First-principles data

r²SCAN+D3(BJ) run on GaAlIn3BAs6 (space group Cm) finished: energy of mixing from GaAl4BAs6 and GaIn4BAs6 in the Cm structure = -14.27 meV/atom
r²SCANh+SOC run on GaAl3InBAs6 (space group Cm) finished: energy of mixing from GaAl4BAs6 and GaIn4BAs6 in the Cm structure = 18.91 meV/atom